- amorphous Si₃N₄ with surface densities of 4.3 NH₂ and 4.3 NH per nm², reaction N-H* + HfCl4 → N-HfCl3* + HCl at a full inhibitor layer of phenol (bound by phenol → C6H5O* + H*; 1.7 per nm²), A = 1.16 nm², P = 10 Pa: transition-state theory on optB88-vdW//r2SCAN+rVV10 (remark: not checked against measurements; its edge-sharing tetrahedra may be unusually reactive; one patch of a glass that a learned potential made; the slab has a lower form; with estimated vibrations) kB T² d ln k/dT for the reaction from the adsorbed state at 250 °C 0.59 eV, log10 of the rate constant from the adsorbed state in s⁻¹ at 250 °C 7.5, log10 kr (reverse reaction, kr in s⁻¹) at 250 °C 6.1, Arrhenius activation energy of the gaseous product's desorption step, 250 °C 1.04 eV, log10 of the first-order rate constant for desorption of the gaseous product in s⁻¹ at 250 °C 5.8, log10 of the reaction probability per surface collision at 250 °C 0.0
- bare W(110) surface, reaction Hf(NMe2)4 → C8H23HfN4* + H* (by C-H scission; Hf(NMe2)4 = tetrakis(dimethylamido)hafnium) at a full inhibitor layer of (tert-butyl)(dimethylamino)dimethylsilane (bound by SiMe2(tBu)(NMe2) → SiC8H20N* + ½ H2; 2.0 per nm²), supercell area of 1.48 nm²: optB88-vdW//r2SCAN+rVV10 (remark: not checked against measurements; a product has no bond to the surface, and might desorb; the inhibitors move aside, over an unknown barrier) ΔE_rxn (separated reactants → adsorbed products) 1.20 eV
- wz-CoO(0001) with 5.7 bridging OH nm⁻², as a model of the native oxide on cobalt, reaction Ru(PhEt)(Et-chd) → C16H21Ru* + H* (by C-H scission, and then H2O leaves to the gas, taking the surface's OH with it; Ru(PhEt)(Et-chd) = (1-ethyl-1,4-cyclohexadiene)(ethylbenzene)ruthenium), supercell area of 1.40 nm²: HSE06-D3(BJ)//r2SCAN+rVV10 (remark: r2SCAN+rVV10 missed its lab check on barriers; a lower path may exist) transition-state energy referenced to the reactants at infinite separation 0.31 eV
- rutile SnO₂(110), hydroxylated (terminal OH: 4.7 nm⁻², bridging OH: 4.7 nm⁻²), tetrakis(dimethylamido)hafnium adsorbed, supercell area of 1.29 nm²: transition-state theory on rev-vdW-DF2//r2SCAN+rVV10 (remark: not checked against measurements; a lower, reacted state exists; an electron probably moves on adsorption; sensitive to the slab's thickness) Arrhenius activation energy for molecular desorption (250 °C) 1.20 eV, decadic logarithm of the molecular desorption rate constant in s⁻¹ at 150 °C 6.5, decadic logarithm of the molecular desorption rate constant in s⁻¹ at 250 °C 9.3, decadic logarithm of the molecular desorption rate constant in s⁻¹ at 350 °C 11.1, decadic logarithm of the molecular desorption rate constant in s⁻¹ at 450 °C 12.4
- Si(110), with one H on each top Si atom, reaction Si-H* + MoOCl4 → Si-(MoOCl4·H)*, 1.25 nm² cell, gas at 10 Pa: transition-state theory on r2SCAN+rVV10 (remark: this method missed its lab check on sticking probabilities; an electron probably moves on adsorption; the path was followed in a higher electronic state; the product can fall back, so it assumes a further step that takes 1 s; with estimated vibrations) lg(r_net / s⁻¹) per site, competing pathways excluded, T = 150 °C -8.5, lg(r_net / s⁻¹) per site, competing pathways excluded, T = 250 °C -8.9, lg(r_net / s⁻¹) per site, competing pathways excluded, T = 350 °C -9.2, lg(r_net / s⁻¹) per site, competing pathways excluded, T = 450 °C -9.4
- bare Co(0001), reaction [C5H14NSi]* + CoCp(CO)2 → C5H5* + [C5H14NSi]Co(CO)2* (CoCp(CO)2 = dicarbonyl(cyclopentadienyl)cobalt) at a full inhibitor layer of (dimethylamino)trimethylsilane (bound by SiMe3(NMe2) → SiC5H14N* + ½ H2; 2.0 per nm²), less one molecule per cell,, 1.47 nm² cell, gas at 10 Pa: transition-state theory on rev-vdW-DF2//r2SCAN+rVV10 (remark: not checked against measurements; from a constrained structure, not a true saddle; with estimated vibrations) log10 of the rate constant from the adsorbed state in s⁻¹ at 250 °C -12.1
- amorphous HfO₂ surface with an OH density of 6.7 nm⁻², reaction O-H* + Hf(NO3)4 → O-Hf(NO3)3* + HNO3 at a full inhibitor layer of butanethiol (bound by BuSH + OH* → C4H9S* + H2O; 3.3 per nm²), less one molecule per cell,, supercell area of 1.19 nm²: ωB97M-V//r2SCAN+rVV10 (remark: not checked against measurements; one patch of a glass that a learned potential made) overall reaction energy, separated reactants to separated products -0.52 eV
- bare WC(0001) with an outermost W layer, reaction Ru(tmm)(CO)3 → C7H5O3Ru* + H* (by C-H scission; Ru(tmm)(CO)3 = tricarbonyl(trimethylenemethane)ruthenium), supercell area of 0.88 nm²: rev-vdW-DF2//r2SCAN+rVV10 (remark: not checked against measurements) ΔE_rxn (separated reactants → adsorbed products) -6.31 eV